First-principles data

## melt-quenched amorphous InGaZnO₄ (quench rate 3 K/ps), Ga atom (with a share of the trapped electrons; neighbours O at 1.89, 1.91 and 1.95 Å; nearest metal Ga at 2.57 Å; 1.49 Å from the defect) at an O vacancy (charge 0; the missing O was bonded to 1 In and 2 Ga; nearest metals Ga at 1.5 Å, Ga at 1.7 Å, In at 2.4 Å, In at 3.2 Å and Ga at 3.6 Å)
LAK ΔSCF on r²SCAN geometries results
remark: not checked against measurements; a learned potential made the glass
ΔEB(Ga 2p) with respect to the pristine-film Ga average: 0.11 eV